Simulation summary

When a C atom (in C9H24HfN3O3; bonded to 3 H and N; one of 3 alike) of the adsorbed product of the step O-Hf(NEtMe)3* + O3 → O-Hf(NEtMe)2(NMeCHMe-OOOH)* (earlier: Hf(NEtMe)4 binds at O-H and loses NEtMe as HNEtMe) on α-cristobalite SiO2(101) with 4.9 single silanols per nm² (coverage 0.61 per nm²) is calculated with PBEsol ΔSCF on r2SCAN+rVV10 geometries (remark: not checked against measurements; the product may have lower forms), the core-level C 1s binding-energy shift (relative to C bonded to 3 H and N in gaseous Hf(NEtMe)4) is 0.06 eV.
When a C atom (bonded to 3 H and N; one of 2 alike) of intact adsorbed SiMe3(NMe2) on clean (100) facet of the cubic polymorph of TaN (distorted structure) (adsorption density 0.65 nm⁻²) is calculated with RPBE ΔSCF on r2SCAN+rVV10 geometries (remark: not checked against measurements; the thin slab distorts; the surface is metastable, as it has a lower form; the slab is probably too thin, so it may be 0.4 eV off; at best metastable, as a reacted form is lower; the hole is probably overscreened in this small cell), the core-level C 1s binding-energy shift (relative to C bonded to 3 H and N in gaseous SiMe3(NMe2), after adding the adsorbate-free surface's work function) is -1.05 eV.
We ran HSE06 ΔSCF on r2SCAN+rVV10 geometries on a C atom (in C3H9Si; bonded to 3 H and Si; one of 3 alike) of the adsorbed product of the step Si-H* + SiMe3(NMe2) → Si-SiMe3* + HNMe2 on Si(111), with one H on each top Si atom (coverage 0.87 per nm²) (remark: not checked against measurements; the product may have lower forms) and found that its core-level C 1s binding-energy shift (relative to C bonded to 3 H and Si in gaseous SiMe3(NMe2)) is -0.99 eV.
We ran PBEsol ΔSCF on r2SCAN+rVV10 geometries on a C atom (in C4HF5, which has no bond to the surface; bonded to 2 C and F) of reacted hexafluorobutadiene (split into C4HF5 (with H from the slab, with no bond to the surface) and HF (with H from the slab, with no bond to the surface)) on TiN(111) with a complete O monolayer at the would-be N positions and 1/3 ML of H bound to O (adsorption density 1.08 nm⁻²) (remark: not checked against measurements; an idealized termination; other products may be lower; a charge-transfer final state, so the main line may lie higher) and found that its core-level C 1s binding-energy shift (relative to C bonded to 2 C and F in gaseous C4F6, after adding the adsorbate-free surface's work function) is -3.31 eV.
We ran r2SCAN ΔSCF on r2SCAN+rVV10 geometries on a C atom (bonded to 2 H, C and Al, and to Ir of the surface) of intact adsorbed AlEt3 on bare Ir(111) slab (adsorption density 0.98 nm⁻²) (remark: not checked against measurements; partly dissociated, with a bond stretched by over 18%) and found that its core-level C 1s binding-energy shift (relative to C bonded to 2 H, C and Al in gaseous AlEt3, after adding the adsorbate-free surface's work function) is 0.17 eV, its initial-state part of the C 1s shift (relative to C bonded to 2 H, C and Al in gaseous AlEt3, after adding the adsorbate-free surface's work function) is 2.97 eV and its final-state (screening) part of the C 1s shift (relative to C bonded to 2 H, C and Al in gaseous AlEt3, after adding the adsorbate-free surface's work function) is -2.80 eV.
When a C atom (bonded to 3 H and C; one of 2 alike) of intact adsorbed acetylacetone (enol) on bare InP(110) surface (adsorption density 0.68 nm⁻²) is calculated with HSE06 ΔSCF on r2SCAN+rVV10 geometries (remark: not checked against measurements), the core-level C 1s binding-energy shift (relative to C bonded to 3 H and C in gaseous Hacac, 1.50 Å from its heavy neighbour) is -0.45 eV.
When a C atom (in CH3; bonded to 3 H, and to 3 Mo of the surface) of the adsorbed product of the step AlMe3 → AlMe2* + Me* on bare Mo(110) slab (adsorption density 0.89 nm⁻²) is calculated with r2SCAN ΔSCF on r2SCAN+rVV10 geometries (remark: not checked against measurements; the product may have lower forms), the core-level C 1s binding-energy shift (relative to C bonded to 3 H and Al in gaseous AlMe3, after adding the adsorbate-free surface's work function) is -0.57 eV, the initial-state part of the C 1s shift (relative to C bonded to 3 H and Al in gaseous AlMe3, after adding the adsorbate-free surface's work function) is 2.64 eV and the final-state (screening) part of the C 1s shift (relative to C bonded to 3 H and Al in gaseous AlMe3, after adding the adsorbate-free surface's work function) is -3.21 eV.
We ran r2SCAN ΔSCF on r2SCAN+rVV10 geometries on a C atom (bonded to 4 F) of intact adsorbed CF4 on hydroxylated monoclinic HfO2(-111) surface (2.3 terminal OH/nm², 2.3 bridging OH/nm²) (adsorption density 0.76 nm⁻²) (remark: not checked against measurements; less sure, as electrons probably drifted into a level that the hole pulls down) and found that its core-level C 1s binding-energy shift (relative to C bonded to 4 F in gaseous CF4) is -0.76 eV and its final-state (screening) part of the C 1s shift (relative to C bonded to 4 F in gaseous CF4) is -1.35 eV.
When a C atom (bonded to 3 H and Si; C-Si 1.87 Å) of intact adsorbed SiMe2(NMe2)2 on bare AlN(10-10) surface (adsorption density 1.08 nm⁻²) is calculated with HSE06 ΔSCF on r2SCAN+rVV10 geometries (remark: not checked against measurements; at best metastable, as a reacted form is lower), the core-level C 1s binding-energy shift (relative to C bonded to 3 H and Si in gaseous SiMe2(NMe2)2) is 1.23 eV.
We ran RPBE ΔSCF on r2SCAN+rVV10 geometries on a C atom (in C10H24N3W; bonded to 3 H and C; one of 6 alike) of reacted W(NtBu)2(NMe2)2 (split into C10H24N3W (on Ru) and C2H6N (on Ru)) on bare Ru(0001) slab (adsorption density 0.63 nm⁻²) (remark: not checked against measurements; other products may be lower; a charge-transfer final state, so the main line may lie higher) and found that its core-level C 1s binding-energy shift (relative to C bonded to 3 H and C in gaseous W(NtBu)2(NMe2)2, after adding the adsorbate-free surface's work function) is 0.13 eV.
When a C atom (bonded to 3 H and N; 1.9 Å above the adsorbate-free surface's top heavy atom) of intact adsorbed SiMe3(NMe2) on bare (0001) face of beta-Si3N4 (adsorption density 0.67 nm⁻²) is calculated with r2SCAN ΔSCF on r2SCAN+rVV10 geometries (remark: not checked against measurements; the surface is metastable, as it has a lower form; at best metastable, as a reacted form is lower), the core-level C 1s binding-energy shift (relative to C bonded to 3 H and N in gaseous SiMe3(NMe2)) is -0.19 eV, the initial-state part of the C 1s shift (relative to C bonded to 3 H and N in gaseous SiMe3(NMe2)) is 1.17 eV and the final-state (screening) part of the C 1s shift (relative to C bonded to 3 H and N in gaseous SiMe3(NMe2)) is -1.36 eV.
When a C atom (in C12H13Ru; bonded to 2 C and Ru, and to Ru of the surface) of reacted (benzene)(1,3-cyclohexadiene)ruthenium (split into C12H13Ru (on Al and Ru) and H (on Ru)) on bare RuAl(110) surface (adsorption density 1.00 nm⁻²) is calculated with r2SCAN ΔSCF on r2SCAN+rVV10 geometries (remark: not checked against measurements; other products may be lower), the core-level C 1s binding-energy shift (relative to C bonded to H, 2 C and Ru in gaseous Ru(C6H6)(chd), 1.42, 1.43 and 2.13 Å from its heavy neighbours, after adding the adsorbate-free surface's work function) is -0.79 eV, the initial-state part of the C 1s shift (relative to C bonded to H, 2 C and Ru in gaseous Ru(C6H6)(chd), 1.42, 1.43 and 2.13 Å from its heavy neighbours, after adding the adsorbate-free surface's work function) is 1.89 eV and the final-state (screening) part of the C 1s shift (relative to C bonded to H, 2 C and Ru in gaseous Ru(C6H6)(chd), 1.42, 1.43 and 2.13 Å from its heavy neighbours, after adding the adsorbate-free surface's work function) is -2.68 eV.